{"compound": "monoclinic HfO2", "space_group": "P21/c", "system": "Nb on Hf's site next to Sn on Hf's site, charge -2, spin 1/2, about C1 symmetry, nucleus: Hf with 7 O at 2.05 to 2.23 Å, 3.39 Å from the atom with the most spin", "method": "DD-PBE0 on HSE06 geometries", "net unpaired spin inside the atomic Voronoi polyhedron [electrons]": 0.006}
{"compound": "gaseous TeMe(OSiMe3)⁻", "system": "doublet, anion of: methyl(trimethylsiloxo)tellurium", "method": "ωB97X-D3(BJ)", "Te–C distance (center to ligand) [Å]": 2.130, "internuclear separation R(Te–O) [Å]": 2.482, "angle between the Te–C and Te–O bonds [°]": 78}
{"compound": "SiO₂ layer on Si₀.₇₅Ge₀.₂₅(110) strained to match silicon in-plane", "system": "Si dangling bond (backed by three Si, a centre of the Pb family) near the interface, 0.9 Å into the Si0.75Ge0.25 from interface 1, total charge 0, reaction: Si-H + HF → Si-F + H2", "method": "HSE06 hybrid DFT", "remark": "one path at one site in one model; not checked against measurements", "relative energy of the initial configuration (zero: neutral passivated defect alone + gaseous HF) [eV]": -0.09, "ETS − [E(neutral passivated site) + E(HF, gas)] [eV]": 1.61, "EFS relative to isolated neutral passivated site + HF(g) [eV]": -0.65, "total-energy change from separated reactants to separated products [eV]": -0.76}
{"compound": "hydroxylated monoclinic ZrO2(-111), with 2.3 terminal OH, 2.3 bridging OH and 2.3 H2O per nm²", "system": "reaction O-H* + Ta(NMe2)5 → O-Ta(NMe2)4* + HNMe2 (first ligand exchange), 1.33 nm² cell", "method": "RPBE//r2SCAN+rVV10", "remark": "r2SCAN+rVV10 missed its lab check on barriers; the path ends above the lowest product, and the step's own rise may be far lower", "maximum uphill energy along the full pathway through desorption, from any state to any later one [eV]": 2.00}
{"compound": "hydroxylated wurtzite ZnO(0001), with 5.6 bridging OH per nm²", "system": "ordered monolayer of the silanetriol C10H7F17O3Si (O-H* + R-Si(OH)3 → O-Si(OH)2R* + H2O, R = 1H,1H,2H,2H-perfluorodecyl)", "method": "rev-vdW-DF2", "remark": "this kind of calculation missed its lab check; the polar slab has an unscreened field; the silanes aren't cross-linked; at one density or more, protons moved, so the layer isn't quite the equation's product; at one density or more, includes a rearrangement of the surface", "grafting density σ with minimum energy per molecule (σ = 2.22, 2.77 or 3.7) [molecules/nm²]": 2.77}
{"compound": "2H-MoTe2 (P63/mmc) with Ta on 4.17% of the Mo sites (5.4×10²⁰ cm⁻³)", "system": "bulk layered crystal, periodic array of neutral dopants, at the undoped r2SCAN+rVV10 lattice, no spin-orbit coupling", "method": "TASK on r2SCAN+rVV10 geometries", "remark": "the same calculation in HSE06 missed its lab check", "optical effective mass along c of the undoped host in the rigid-band approximation at the same hole concentration [m₀]": 2.01, "optical effective mass perpendicular to the c axis of the undoped host in the rigid-band approximation at the same hole concentration [m₀]": 0.926}
{"compound": "the gas-phase addition OsO4 + HBr → OsO3(OH)Br", "method": "ωB97M-V//ωB97X-D3(BJ)", "remark": "not checked against measurements", "enthalpy change from reactants to products at 298 K [kJ/mol]": 51.8, "Gibbs free energy of the products relative to the reactants at 100 °C and 1 bar [kJ/mol]": 98.9, "Gibbs free energy of the products relative to the reactants at 200 °C and 1 bar [kJ/mol]": 111.7, "Gibbs free energy of the products relative to the reactants at 300 °C and 1 bar [kJ/mol]": 124.5, "Gibbs free energy of the products relative to the reactants at 400 °C and 1 bar [kJ/mol]": 137.2}
{"compound": "low-cristobalite SiO₂(101) (single-silanol coverage: 4.9 nm⁻²)", "system": "loss peak (mostly the umbrella of CH3 bonded to Si) in the infrared difference spectrum (after less before, reacting groups only, field normal to the surface, 20 cm-1 line width) of the step O-SiMe3* + ZnEt2 → O-ZnEt* + SiMe3Et (earlier: SiMe3(NMe2) binds at O-H and loses NMe2 as HNMe2), simulation cell of 1.6 nm²", "method": "r2SCAN+rVV10", "remark": "such values missed their lab check in r2SCAN+rVV10; the product may have lower forms", "harmonic frequency ω [cm^-1]": 1274}
{"compound": "Ga₂O₃ (amorphous)", "system": "Ga atom (bonded to 4 O; to 5 O without the defect; 2.22 Å from the defect) at an O vacancy holding one H (charge +1; as H on metal; the missing O was bonded to 3 Ga; nearest metals Ga at 1.9 Å, Ga at 2.2 Å, Ga at 2.6 Å, Ga at 2.7 Å and Ga at 2.9 Å)", "method": "HSE06 on r2SCAN geometries", "remark": "such values missed their lab check; a learned potential made the glass", "⁷¹Ga quadrupolar coupling constant C_Q [MHz]": 29.2}
{"compound": "aqueous cleavage of the Si-O bond of Si(OSiH3)2(O⁻)-OSiH3 (a cluster model of SiO2 in an alkali) by HF", "system": "3 extra explicit H2O, [etchant] = 1 M, associative pathway", "method": "ωB97M-V/SMD//B3LYP-D4", "remark": "this method missed its lab check", "ΔE_elec of the reactant complex vs. separated reactants [kJ/mol]": -90.7, "electronic energy of transition state 1 (silicon–fluorine bond formation) referenced to the infinitely separated reactants [kJ/mol]": -78.8, "electronic energy of INT (adduct) relative to infinitely separated reactants [kJ/mol]": -97.5, "electronic energy of TS2 (Si-O bond cleavage) relative to the separated reactants [kJ/mol]": -45.1, "product complex (PC) electronic energy relative to infinitely separated reactants [kJ/mol]": -76.8}
{"compound": "Zn substituting for In, with extra H, close to the interface of amorphous Al₂O₃ with bixbyite-type In₂O₃(001)", "system": "in the bixbyite In₂O₃ region, d = 3.9 Å from interface 1", "method": "HSE06 hybrid DFT", "remark": "one site in one model; a metastable level; its depth differs with its charge; this method missed its lab check", "ε(+1/0) relative to the valence band maximum of bixbyite In₂O₃ [eV]": 0.15}
{"compound": "reaction N2H4* → 2 NH2* on Ru(0001) precovered with 1.3 dmbd per nm²", "system": "1.59 nm² cell, dmbd: 2,3-dimethylbutadiene", "method": "RPBE//rev-vdW-DF2", "remark": "the clean surface's cell may differ in width", "transition-state energy relative to that on the clean surface, both referenced to the gas phase [eV]": 0.39}
{"compound": "tetragonal (P42/nmc) ZrO2 with Sn on 6.25% of the cation sites", "system": "clamped to the polar phase's (111) plane at +2% biaxial strain, in its own lowest orientation, one quasi-random Zr30Sn2O64 cell", "method": "DFT-LDA", "remark": "not checked against measurements; the tetragonal cell is distorted, and is tetragonal only on average", "shortest cell edge in the pseudocubic setting [Å]": 5.064, "intermediate pseudocubic lattice constant [Å]": 5.069, "max(apc, bpc, cpc) [Å]": 5.185}
{"compound": "reaction Rh(MeCp)* → Rh(cyclo[C(CH2)CHCHCHCH])* + H* on Rh(211) precovered with 5.6 O per nm²", "system": "A = 1.07 nm²", "method": "r2SCAN+rVV10//rev-vdW-DF2", "remark": "the same calculation in rev-vdW-DF2 missed its lab check on clean surfaces' barriers; the search may have missed a lower arrangement of the layer; the slab's lower magnetic state isn't used", "activation energy (Ea) relative to the adsorbed reactant state [eV]": 0.80, "reverse reaction barrier with respect to separately adsorbed products [eV]": 1.03}
{"compound": "the gas-phase oxidative addition Ru(CH2CHCH2)2 + NH3 → RuH(CH2CHCH2)2(NH2)", "method": "transition-state theory with Eckart tunneling on CCSD(T)//ωB97X-D3(BJ)", "remark": "the same calculation in ωB97M-V missed its lab check on rates; may be far slower at low pressure; its basis overbinds saddles with such heavy atoms, so the barrier is probably too low", "log10 rate constant (cm3 molecule-1 s-1, 100 °C, high-P limit)": -14.3, "log10 rate constant (cm3 molecule-1 s-1, 200 °C, high-P limit)": -14.2, "log10 rate constant (cm3 molecule-1 s-1, 300 °C, high-P limit)": -14.1, "log10 rate constant (cm3 molecule-1 s-1, 400 °C, high-P limit)": -14.0}
{"compound": "thermal Ni₂Al₃ ALD on Al-terminated Ni₂Al₃(101̄1) with the nickel amidinate Ni(iPr-amd)2 as precursor and Al(C₂H₅)₃ as the subsequent co-reactant", "system": "doses: 10 Pa for 2 s then 100 Pa for 10 s, with 5 s purges, iPr-amd: N,N'-diisopropylacetamidinate", "method": "a mean-field microkinetic model on RPBE//rev-vdW-DF2 (worse than guessing on published processes)", "remark": "this model missed its lab check; the precursor already loosens a ligand as it lands; the model has no sink for the precursor's carbon, so any that stays limits growth; saturation is unsure, as dense layers rebuild the surface; the cycles deposit an excess of the co-reactant's metal, with solid AlN favoured; the co-reactant alone keeps depositing its own metal; not yet steady", "net per-cycle Al growth at 300 °C [atoms/nm²]": 3.1, "net per-cycle Ni growth at 300 °C [atoms/nm²]": 0.00, "net per-cycle Al growth at 400 °C [atoms/nm²]": 6.2, "net per-cycle Ni growth at 400 °C [atoms/nm²]": 0.00}
{"compound": "reaction MoHCp(CO)3* → MoHCp(CO)2* + CO* on Mo(110) precovered with 9.1 CO per nm²", "system": "A = 1.75 nm²", "method": "harmonic transition-state theory on optB88-vdW//rev-vdW-DF2", "remark": "the same calculation in rev-vdW-DF2 missed its lab check on clean surfaces' barriers; the saddle has no imaginary mode on a rigid slab; may be too fast, as any rise to the separated fragments isn't counted", "log10 of the forward rate constant in s⁻¹ at 200 °C": 11.5, "log10 of the forward rate constant in s⁻¹ at 300 °C": 11.7, "log10 of the forward rate constant in s⁻¹ at 400 °C": 11.9}
{"compound": "amorphous In-Ga-Zn oxide (In:Ga:Zn = 2:3:1)", "system": "O atom (bonded to 1 In, 1 Ga and 1 Zn; to 1 In, 2 Ga and 1 Zn without the defect; 2.88 Å from the defect) at interstitial H (charge -1; as a hydroxyl; nearest metals Ga at 2.4 Å, Ga at 2.8 Å, Zn at 2.8 Å, In at 2.9 Å and In at 3.1 Å)", "method": "r2SCAN meta-GGA", "remark": "such values missed their lab check; a learned potential made the glass; it may ionize in a larger cell; metals trap two of the electrons, and in HSE06 such forms are almost never as stable as charge +1; includes a lasting rearrangement of the glass", "¹⁷O C_Q [MHz]": 5.37, "quadrupolar asymmetry": 0.35}
{"compound": "O vacancy near the SiO₂/4H-SiC interface on the polar basal-plane faces", "system": "a-SiO₂, 3.1 Å from interface 1 with the Si-terminated (0001) face of 4H-SiC", "method": "r2SCAN meta-GGA", "remark": "one site in one model; one charge is only metastable; the same calculation in HSE06 missed its lab check", "+1/0 trap level above the valence band edge of 4H-SiC [eV]": -0.31}
{"compound": "CH3 adsorbed on Ni-terminated δ-Ni2Si(100) (axes b < a < c) precovered with 7.6 CH3 per nm²", "system": "1.05 nm² cell", "method": "RPBE//rev-vdW-DF2", "remark": "the same calculation in rev-vdW-DF2 missed its lab check on clean surfaces; the layer rearranges into a higher form than its reference, and a lower one may exist; the search may have missed a lower arrangement of the layer", "energy of adsorption (negative = exothermic) [eV]": -0.04, "coverage-induced change in adsorption energy from the clean surface (positive if weaker) [eV]": 1.60}
{"compound": "a Ge dangling bond (backed by two Ge and one O) near the interface of HfO2 on Ge(001)", "system": "0.4 Å into the Ge from interface 2, the lower (001) face of Ge against HfO2, total charge -1, reaction: Ge-H + H in a bond of the channel → bare Ge + H2", "method": "HSE06 + transition-state theory with a kT/h prefactor", "remark": "one path at one site in one model; the bonds that change differ from those named; may include a change elsewhere in the stack; the reactants have a lower arrangement; not checked against measurements", "log10 of the zero-point-energy-corrected forward reaction frequency in Hz (s⁻¹) at 125 °C": 4.4, "log10 of the zero-point-energy-corrected forward reaction frequency in Hz (s⁻¹) at 400 °C": 8.1}
{"compound": "vanadium disilicide (VSi₂)", "space_group": "No. 180", "system": "point defect Oᵢ, alternative low-energy configuration, O coordinated to 2 Si and 1 V, 1.39 Å from the closest Si site of the defect-free lattice", "method": "PBEsol on rescaled r2SCAN geometries", "remark": "not checked against measurements", "E − E_ref (no ZPE, ref. = most stable site in r2SCAN, with O adjacent to 2 Si + 2 V) [eV]": 0.14}
{"compound": "the gas-phase dissociation Ni(OH)(iPr-amd) → Ni(iPr-amd) + OH", "system": "iPr-amd: N,N'-diisopropylacetamidinato", "method": "r2SCAN-D4//ωB97X-D3(BJ)", "remark": "not checked against measurements", "dissociation energy at 0 K [eV]": 4.10}
{"compound": "amorphous In-Ga-Zn oxide (In:Ga:Zn = 1:1:2)", "system": "O atom (bonded to 1 In, 1 Ga and 2 Zn; 3.74 Å from the defect) at an O vacancy (charge +2; the missing O was bonded to 1 Ga and 3 Zn; nearest metals Zn at 1.7 Å, Zn at 2.4 Å, Ga at 2.4 Å, Zn at 3.0 Å and Ga at 3.3 Å)", "method": "LAK on r2SCAN geometries", "remark": "such values missed their lab check; a learned potential made the glass; includes a lasting rearrangement of the glass", "¹⁷O C_Q [MHz]": -3.03}